Calculations on HfAl3 (C2/m) with r2SCAN yield a unit-cell parameter a of 5.618 Å, a lattice constant b of 5.618 Å and a lattice constant c of 8.980 Å. With optB88-vdW, we obtain for GeAlAsSe (P4/mmm) (remark: doubtful) a mean Fermi speed of 7.818 10⁵ m/s. With PBEsol, we obtain for a neutral silicon monovacancy (site 5 of 6) in ordered Ge0.625Si0.375 (R3m) (48-atom cell) an average outward breathing displacement of the defect's nearest neighbours of -0.464 Å and a max. displacement of host atoms of 1.150 Å. Calculations on the (100) surface of Ga2PAs (C2/m) (13.1 Å film) with PBE+D3 yield an E_vac − E_VBM of 4.51 eV.